{"compound": "Cu8LiZn5", "space_group": "No. 12", "method": "r2SCAN", "average bond length from Zn to its 12 closest atoms [Å]": 2.586, "average bond length from Li to its 12 closest atoms [Å]": 2.593}
{"compound": "Sc12Ga2AlZn", "space_group": "No. 44", "method": "r2SCAN", "average bond length from Zn to its 12 closest atoms [Å]": 3.095}